First-principles data

Q: What does r2SCAN+U give for CaPbV2O8 (space group Pnnm, no. 58)?
A: The density ρ is 4.48 g/cm3 and the energy above the convex hull of competing phases is 34 meV atom⁻¹.

Task: estimate the r2SCAN+rVV10 result for CuGe6Te7 (space group R-3, no. 148).
Answer: density ρ 5.82 g/cm3, energy above the convex hull of competing phases 41 meV atom⁻¹, energy of cohesion 3.31 eV atom⁻¹ and electronic DOS g(EF) 0.09 per eV per atom

Task: estimate the r2SCAN+rVV10 result for Hf27Te8Se10 (space group I4mm) (no spin).
Answer: density ρ 10.86 g/cm3, energy of cohesion 5.97 eV atom⁻¹ and electronic DOS g(EF) 0.326 per eV per atom

Task: estimate the DFT-r2SCAN result for La2Ni2Al (space group Immm, no. 71).
Answer: density ρ 6.72 g/cm3, energy above the convex hull of competing phases 24 meV atom⁻¹, energy of cohesion 4.55 eV atom⁻¹ and electronic DOS g(EF) 0.75 per eV per atom

Task: estimate the r2SCAN+D4 result for U2GeSe (space group C2/c, no. 15).
Answer: density ρ 10.30 g/cm3, energy above the convex hull of competing phases -80 meV atom⁻¹ and electronic DOS g(EF) 0.36 per eV per atom

Task: estimate the DFT-r2SCAN result for Hf5In2B8 (space group Immm, no. 71).
Answer: density ρ 10.44 g/cm3, energy above the convex hull of competing phases 89 meV atom⁻¹, energy of cohesion 6.56 eV atom⁻¹ and electronic DOS g(EF) 0.24 per eV per atom

Task: estimate the r2SCAN+rVV10 result for LaLuSe3 (space group Pnma).
Answer: density ρ 7.20 g/cm3, energy above the convex hull of competing phases 31 meV atom⁻¹ and energy of cohesion 5.58 eV atom⁻¹

Task: estimate the DFT-r2SCAN result for Zr2CuZn2Al (space group C2/m).
Answer: density ρ 6.81 g/cm3, energy above the convex hull of competing phases 15 meV atom⁻¹, energy of cohesion 4.04 eV atom⁻¹ and electronic DOS g(EF) 0.50 per eV per atom

Task: estimate the DFT-r2SCAN result for Zr4MoC4N (space group P63/mmc, no. 194).
Answer: density ρ 7.12 g/cm3, energy above the convex hull of competing phases 31 meV atom⁻¹, energy of cohesion 7.38 eV atom⁻¹ and electronic DOS g(EF) 0.18 per eV per atom

Task: estimate the DFT-r2SCAN result for Nb2AuC (space group P63/mmc, no. 194).
Answer: density ρ 10.94 g/cm3, energy above the convex hull of competing phases -2 meV atom⁻¹, energy of cohesion 6.45 eV atom⁻¹ and electronic DOS g(EF) 0.51 per eV per atom

Task: estimate the DFT-r2SCAN result for Ta7SnO (space group I-4m2, no. 119).
Answer: density ρ 15.25 g/cm3, energy above the convex hull of competing phases 159 meV atom⁻¹, energy of cohesion 7.26 eV atom⁻¹ and electronic DOS g(EF) 0.61 per eV per atom

Task: estimate the DFT-r2SCAN result for TlGd4Al3Ta2O16 (space group P21/c, no. 14).
Answer: density ρ 8.08 g/cm3, energy above the convex hull of competing phases 31 meV atom⁻¹ and energy of cohesion 6.80 eV atom⁻¹

Task: estimate the DFT-r2SCAN result for TiW2Cd (space group P4/nmm, no. 129).
Answer: density ρ 12.70 g/cm3, energy above the convex hull of competing phases 52 meV atom⁻¹, energy of cohesion 5.45 eV atom⁻¹ and electronic DOS g(EF) 0.52 per eV per atom

Task: estimate the DFT-r2SCAN result for Ti20C16N3 (space group P4/m, no. 83) (spin polarization neglected).
Answer: density ρ 4.93 g/cm3, energy of cohesion 7.05 eV atom⁻¹ and electronic DOS g(EF) 0.209 per eV per atom

Q: What does DFT-r2SCAN give for B2 AuZn?
A: The density ρ is 13.96 g/cm3, the energy above the convex hull of competing phases is 10 meV atom⁻¹, the energy of cohesion is 2.67 eV atom⁻¹ and the electronic DOS g(EF) is 0.23 per eV per atom.

Q: What does r2SCAN+rVV10 give for BeIn2S4 (space group I-4)?
A: The density ρ is 3.97 g/cm3, the energy above the convex hull of competing phases is 43 meV atom⁻¹ and the energy of cohesion is 3.93 eV atom⁻¹.

Task: estimate the r2SCAN+rVV10 result for Ga4SnSb2Te (space group I-42m, no. 121).
Answer: density ρ 5.51 g/cm3, energy above the convex hull of competing phases 21 meV atom⁻¹ and energy of cohesion 3.15 eV atom⁻¹

Q: What does r2SCAN+U give for monoclinic MnV2O6?
A: The density ρ is 4.13 g/cm3 and the energy above the convex hull of competing phases is -16 meV atom⁻¹.

Task: estimate the DFT-r2SCAN result for LiCuVO4 (space group Imma).
Answer: density ρ 4.34 g/cm3, energy above the convex hull of competing phases 5 meV atom⁻¹ and energy of cohesion 5.10 eV atom⁻¹

Task: estimate the r2SCAN+rVV10 result for GeOsSe (space group Pca21, no. 29).
Answer: density ρ 10.89 g/cm3, energy above the convex hull of competing phases 311 meV atom⁻¹, energy of cohesion 4.99 eV atom⁻¹ and electronic DOS g(EF) 0.13 per eV per atom

Q: What does DFT-r2SCAN give for Ti3TaO2 (space group P-6m2)?
A: The density ρ is 7.99 g/cm3, the energy above the convex hull of competing phases is 113 meV atom⁻¹, the energy of cohesion is 6.43 eV atom⁻¹ and the electronic DOS g(EF) is 0.49 per eV per atom.

Q: What does r2SCAN+D4 give for Nb2TeBr3 (space group P-1)?
A: The density ρ is 5.85 g/cm3.

Task: estimate the r2SCAN+rVV10 result for Ta2Ga5Al (space group P-4m2, no. 115).
Answer: density ρ 9.94 g/cm3, energy above the convex hull of competing phases -1 meV atom⁻¹, energy of cohesion 4.71 eV atom⁻¹ and electronic DOS g(EF) 0.15 per eV per atom

Q: What does r2SCAN+rVV10 give for In4Se3S (space group P63mc)?
A: The density ρ is 5.27 g/cm3, the energy above the convex hull of competing phases is 8 meV atom⁻¹ and the energy of cohesion is 3.38 eV atom⁻¹.